Calculated properties

| Compound | Symmetry | System | Theory | Remark | Result |
|---|---|---|---|---|---|
| Y6In3O2 | I4/mmm | +2.4% biaxial strain in the (001) plane | HISS | - | average volume per atom 25.3 Å³/atom |
| ScRuZn5 | P4/mmm, tetragonal | - | DFT-r2SCAN | - | bulk modulus K 94 GPa |
| YScGe | I4/mmm | - | PET-OMat-S (machine-learned potential) | - | ΔH_f -0.75 eV per atom |
| AlNb2Mo | Fm-3m, cubic | - | DFT-PBEsol | - | ΔH_f -0.07 eV per atom |
| Hf3TaN | Pm-3m | - | DFT-r2SCAN | - | ΔH_f -0.81 eV per atom |
| Ti3SiB | Cmcm, orthorhombic | at 2 GPa | DFT-PBEsol | doubtful: it relaxed to a cell whose proportions differ from the given one's by over 8% | DOS near E_F (about ±0.2 eV) 0.664 states/eV per atom |
| In5BAs4Sb2 | P3m1, trigonal | - | r2SCAN+SOC | - | ΔH_f -0.05 eV per atom |
| Nb3WTi2C6 | P-3m1 | - | DFT-PBEsol | - | elastic stiffness constant C33 538.4 GPa; elastic stiffness constant C44 243.0 GPa; ν (Hill average) 0.224; longitudinal wave speed c_L in a polycrystal 8.453 km/s; isotropic aggregate V_S 5.040 km/s; elastic-constant Debye temperature T_D 758.1 K |
| Ni2Au3CuSn6 | P-31m, trigonal | - | DFT-r2SCAN | - | average volume per atom 19.9 Å³/atom |
| YV2Ru3 | P4/mmm, tetragonal | - | DFT-r2SCAN | - | unit-cell parameter a 3.020 Å; lattice parameter c 10.19 Å; mass density 8.827 g/cm³; average nearest-neighbour interatomic distance 2.616 Å; shortest Ru–X distance (X in the first shell) 2.507 Å; longest center-to-vertex distance in the Ru coordination polyhedron 3.020 Å |
| YTaN2 | P3m1, trigonal | ordering with P3m1 symmetry, 25% of pairs unlike | MACE-MPA-0 (machine-learned potential) | - | average volume per atom 12.4 Å³/atom |
| Ba2Ir2Al7Cd | P2/m, monoclinic | - | MS-B86bl | - | DOS near E_F (about ±0.4 eV) 0.420 states/eV per atom |
| AgH4C2N3Te2 | P21/c, monoclinic | - | rVV10 | - | ΔH_f 0.01 eV per atom |
| InC12 | - | 2D sheet, using the LiC12 cell parameters | r2SCAN+rVV10 | doubtful | E_vac − E_F 3.60 eV |
| MgMoN2 | P63/mmc | +0.5% uniaxial strain along [11-20] | TASK | - | calculated energy band gap 0.85 eV |
| MgZrZn | P4/nmm | +4.5% shear strain between [100] and [001] | r2SCAN+D3(BJ)-ATM | - | calculated energy band gap 0.00 eV |